DFT results

InGa4As5 (Cm) by PET-OMat-S (machine-learned potential) -> isotropic shear modulus μ (Hill approximation) 33.43 GPa, E_VRH 83.98 GPa, Hill-averaged Poisson ratio 0.256, empirically estimated Vickers hardness 5.048 GPa, longitudinal acoustic velocity (polycrystalline average) 4.463 km s⁻¹, polycrystalline transverse sound velocity 2.555 km s⁻¹
tetragonal K₂Rb₂OBr₂(100) surface (I4/mmm, No. 139), 10.3 Å slab by HISS -> EA 1.24 eV
ceria (CeO₂), (111)-oriented surface, 9.3 Å slab by r2SCAN+D4 -> EA 4.39 eV; vs experiment: CeO2 (Fm-3m): electron affinity 4 eV (from conduction band minimum versus vacuum)
monoclinic Y₆BiSe₅ (yttrium bismuth selenide) (C2/m, No. 12) by HISS -> DOS within ~0.4 eV of E_F 0.375 states/eV per atom
monoclinic Hf₂SSe₃ (P2/m, No. 10), sheet, number of layers: 1 by HSE06+D3 -> effective mass of electrons 0.34 m_e
orthorhombic HfRuSi (hafnium ruthenium silicide) (Pnma, No. 62) by mBEEF -> DOS within ~0.4 eV of E_F 0.377 states/eV per atom
monoclinic Hf-Zr-Ga compound HfZrGa₂ (C2, No. 5), neutral missing Ga atom (V(Ga)) (next to 2 Ga, 2 Hf and 5 Zr), cell size N_atoms = 32 by LDA -> DOS within ~0.4 eV of E_F 0.696 states/eV per atom
Mg₂Sc₂MnS₆ (magnesium scandium manganese sulfide), (110) film, thickness: approx. 10 Å, indexing: ordered cell, substitution: O for outermost S by PBEsol -> mean nearest-neighbor separation 2.277 angstrom, vertical height h between the lowest and highest atoms 8.731 angstrom, distance from a substituted site to the nearest host atom in the film 1.914 angstrom
trigonal Mg₂CdHgTe₄ (magnesium cadmium mercury telluride) (P3m1, No. 156), (112̄0)-oriented surface, 9.2 Å slab by r2SCAN+D3(BJ)+SOC (remark: doubtful: it includes the strain energy of another functional's geometry) -> surface energy per unit area 0.35 J/m^2
tetragonal Sc-Fe-Zn compound Sc₅FeZn₄ (P4/mmm, No. 123), Al-on-Zn substitution (Al(Zn)) (next to 8 Sc and 6 Zn), 1 in every 16 substituted by PBEsol -> DOS within ~0.4 eV of E_F 0.812 states/eV per atom
hexagonal Ti-Cu-Al compound Ti₆CuAl (P6̄m2, No. 187), neutral Ti self-interstitial (Tiᵢ), cell size N_atoms = 24 by r2SCAN-L -> DOS within ~0.4 eV of E_F 1.173 states/eV per atom
hexagonal InNi₃, Rh-on-In substitution (Rh(In)), 1 in every 6 substituted by PBEsol (remark: doubtful: the average over energy may be far from the value at the Fermi level itself, and can even change the other way) -> spin polarization P close to the Fermi level -15.54 %
cubic SrBa₂SeO₆ (Fm3̄m, No. 225), H-on-O substitution (H(O)), 1 in every 24 substituted by r2SCAN -> lattice parameter a 8.408 angstrom, mean separation between the doped site and its nearest neighbour (NN) 1.958 angstrom, atomic volume change ΔΩ/Ω_0 1.076 %
tetragonal Ta₃B₂ (tantalum boride) (P4/mbm, No. 127), Au-on-Ta substitution (Au(Ta)) (12-fold site), 1 in every 18 substituted by HSE06 -> DOS within ~0.4 eV of E_F 0.217 states/eV per atom
tetragonal Ta-Ir-Cu compound TaIr₂Cu(100) surface (I4/mmm, No. 139), 5.9 Å slab by r2SCAN -> DOS within ~0.2 eV of E_F 0.706 states/eV per atom
trigonal Fe-Ga compound Fe₂Ga₃ (P3̄m1, No. 164) by PBEsol -> computed bandgap 0.00 eV